Computed values

r2SCAN+rVV10 predicts that a (11-20) slab of ZnHg2CdS4 [P3m1] (4.0 Å thick film) has an electron affinity of 3.9 eV.

HSE predicts that a (110) slab of Sc2YLaO6 [Pmn21] (9.3 Å thick film) has an electron affinity of 1.2 eV.

r²SCAN predicts that a (010) slab of yttrium disulfide [C2/m] (8.5 Å thick film) has an electron affinity of 3.0 eV.

HSE12s predicts that a (110) slab of ZnCdS2 [I-42d] (4.0 Å thick film) has an electron affinity of 3.3 eV.

r²SCAN gives a (100) slab of PdK2S2 [Pbam] (6.8 Å thick film) an electron affinity of 1.5 eV.

r²SCAN gives a (101) slab of α-cristobalite germanium dioxide [P41212] (8.2 Å thick film) an electron affinity of 4.9 eV.

HSE predicts that the (100) surface of KP [P212121] (15.0 Å film) has an electron affinity of 2.5 eV.

HISS gives a (100) slab of CuAgF3 [Pnma] (8.3 Å thick film) (remark: doubtful) an electron affinity of 4.2 eV.

GGA-PBEsol predicts that a (100) slab of Ag2SiSe3 [Cmc21] (12.0 Å thick film) has an electron affinity of 4.2 eV.

TASK gives a (010) slab of Al2NP [Cm] (8.7 Å thick film) an electron affinity of 3.4 eV.

GGA-PBEsol predicts that a (001) slab of monoclinic europium(II) iodide (7.7 Å thick film) has an electron affinity of 2.7 eV.

TASK gives a (11-20) slab of TlRbS [P3m1] (10.7 Å thick film) an electron affinity of 0.7 eV.